First-principles data

Q: What does MS1 give for a thin (11-20)-oriented layer of ScVB<sub>4</sub> (approx. thickness 8 Å, Ti instead of the outermost Sc)?
A: The vacuum work function is 4.98 eV.

Task: estimate the rVV10 result for MnSn<sub>2</sub>O<sub>2</sub>Cl<sub>2</sub> in C2/m, no. 12 (remark: not the ground state).
Answer: average electron effective mass 0.41 m_e

Q: What does GGA-PBEsol give for the Ni<sub>2</sub>AgIn<sub>2</sub> (11-20) surface in P3m1, no. 156 (d<sub>slab</sub> = 4.3 Å)?
A: The surface energy γ is 1.12 J/m^2.

Q: What does r²SCAN give for Sn substituting for Ga (4-fold site) in Sr2Au4AgGa3 in C222 (1 in 9)?
A: The substitution energy E<sub>sub</sub> is -0.20 eV.